First-principles data

## initially adsorbate-free Mo(110) slab with Br added at an areal density of 10.7 nm⁻², recoil ejection of Br from the surface, Br recoil perpendicular to and away from the surface, outermost site, 1 Br–Mo surface bond, cell area 0.84 nm², 0 K
r²SCAN molecular dynamics results
remark: not checked against measurements
outward kinetic energy left to the Br once it has escaped (estimated after a recoil of 3.793 eV): 1.35 eV

## AlN(10-10) slab with each top Al terminated by a single OH and each top N by a single H, Cl atom (in Cl5Si2; bonded to Si; one of 5 alike) of the adsorbed product of the step O-H* + Si2Cl6 → O-Si(SiCl3)Cl2* + HCl (SiCl3 = trichlorosilyl), adsorption density 1.08 nm⁻²
HSE06 ΔSCF on r²SCAN+rVV10 geometries results
remark: not checked against measurements; the surface is metastable, as it has a lower form; the product may have lower forms
core-level Cl 2p3/2 binding-energy shift (relative to Cl bonded to Si in gaseous Si2Cl6): -1.62 eV

## 6-atom Mn cluster on CH3-terminated Si(111), with one CH3 per top-layer Si atom, unreacted with the surface
rev-vdW-DF2 results
remark: the same calculation in r2SCAN+rVV10 missed its lab check; may include a change of the surface itself; rests on an intact structure that is metastable against reacting with the surface; the program warned about an electronic state; its magnetic state differs between methods; the flat form isn't level
energy of the heaped or upright form less the flat-lying form: -0.77 eV

## a-InGaZnO (In:Ga:Zn = 3:1:1), O atom (bonded to 1 In, 1 Ga and 1 Zn; 3.49 Å from the defect) at an O vacancy with one H 3.6 Å away (charge -1; as H on metal; the missing O was bonded to 3 In; the metals nearest to the vacant site are Ga at 1.7 Å, In at 1.7 Å, In at 2.3 Å, In at 3.1 Å and In at 3.1 Å)
HSE06 on r²SCAN geometries results
remark: such values missed their lab check; a learned potential made the glass; it may ionize in a larger cell; metals trap two of the electrons, and in HSE06 such forms are almost never as stable as charge +1
quadrupole coupling C_Q of ¹⁷O: 5.48 MHz

## layered hexagonal (held flat) AlN with Mg on 25% of the cation sites and Hf on 25% of the cation sites, with the dopants filling whole columns along c, no applied stress or strain, modeled with an Al24Mg12Hf12N48 cell
r²SCAN+rVV10 results
remark: not checked against measurements
energy relative to the wurtzite phase: 51.7 meV per formula unit

## amorphous Ga-Zn oxide (Ga:Zn = 1:2), O atom (bonded to 2 Ga and 1 Zn; 2.75 Å from the defect) at an O vacancy holding one H (charge -1; as H on metal; the missing O was bonded to 2 Ga and 1 Zn; nearest metals Zn at 1.8 Å, Ga at 1.9 Å, Ga at 2.1 Å, Zn at 2.7 Å and Ga at 3.4 Å)
r²SCAN results
remark: not checked against measurements; a learned potential made the glass; metals trap two of the electrons, and in HSE06 such forms are almost never as stable as charge +1; without the cell's charged background, about 0.2 eV higher per unit of positive charge; with the core hole its sign may differ
initial-state O 1s binding-energy shift (relative to its element's mean in the defect-free film): 0.06 eV
initial-state O 1s binding-energy shift (relative to the same atom without the defect): 0.12 eV

## the gas-phase protolysis Zr(OH)F3 + H2O → Zr(OH)2F2 + HF
transition-state theory with Eckart tunneling on r²SCAN-D4//ωB97X-D3(BJ) results
remark: the same calculation in ωB97M-V missed its lab check on rates
log10 of the rate constant in cm³ molecule⁻¹ s⁻¹ (100 °C, high-pressure limit): -16.2
log10 of the rate constant in cm³ molecule⁻¹ s⁻¹ (200 °C, high-pressure limit): -14.7
log10 of the rate constant in cm³ molecule⁻¹ s⁻¹ (300 °C, high-pressure limit): -13.8
log10 of the rate constant in cm³ molecule⁻¹ s⁻¹ (400 °C, high-pressure limit): -13.4

## the reaction CH3CHC* → CH2CHC* + H* on Si/Ti-terminated Ti5Si3(0001)
rev-vdW-DF2 results
remark: not checked against measurements; the program warned about an electronic state
reaction energy (each species adsorbed separately): -0.97 eV

## Sn-O bond breaking by acid hydrolysis (H3O⁺, aqueous) in the Sn(OH)3-OSn(OH)3 cluster model of SnO2, 4 extra explicit H2O, [etchant] = 1 M, hydrolysis pathway
LC-ωPBE-D3(BJ)/SMD//B3LYP-D4 results
remark: this method missed its lab check; the change with temperature is unreliable; the metal has fewer neighbors than in many solids, so may react far more easily than its film; the metal may hold too few waters; ωB97M-V's barriers on metals are below measured ones; forms with a further bridge, which can be much lower, were left out
log10 of the Eyring rate per bond in s⁻¹ (80 °C, 1 mol/L of etchant): 5.8

## unpassivated monoclinic HfO2(-111) surface, reaction Zr(NMe2)4 → Zr(NMe2)3* + NMe2* (dissociative adsorption), 1.31 nm² surface cell
r²SCAN+rVV10 results
zero-point correction to the adsorption energy before reaction: -0.01 eV

## first transition state in the aqueous oxidation of the Ge-Ge bond of Ge(OGeH3)2(GeH3)-GeH3 (a cluster model of germanium under its native oxide) by H2O2, 3 further explicit waters, etchant at 1 mol/L, multistep oxidation; at this point: Ge-O forms and 2 H transfers
ωB97M-V/SMD//B3LYP-D4 results
Ge-Ge Wiberg bond order (bond to the leaving group): 0.91
intrinsic atomic orbital charge on the central Ge: 0.88 e
intrinsic atomic orbital charge on the leaving Ge: 0.24 e
Ge-O Wiberg bond order (forming bond): 0.35

## bare TiN(100), Cl atom (bonded to Mo, and to Ti of the surface; one of 3 alike) of intact adsorbed MoOCl4, coverage 0.86 per nm²
r²SCAN ΔSCF on r²SCAN+rVV10 geometries results
remark: not checked against measurements; partly dissociated, with a bond stretched by over 18%; may be in another magnetic state; may include a change of magnetic state
core-level Cl 2p3/2 binding-energy shift (relative to Cl bonded to Mo in gaseous MoOCl4, after adding the adsorbate-free surface's work function): -4.79 eV
final-state (screening) part of the Cl 2p3/2 shift (relative to Cl bonded to Mo in gaseous MoOCl4, after adding the adsorbate-free surface's work function): -2.45 eV